Task: estimate the GGA-PBEsol result for Co substituting for Al at the Σ3 (111)[1-10] symmetric tilt grain boundary in CsCl-type NiAl (one solute atom per 0.57 nm²) (remark: not checked against measurements).
Answer: E_seg at the most stable segregation site, relative to a substitutional site in bulk NiAl (negative if bound) -0.07 eV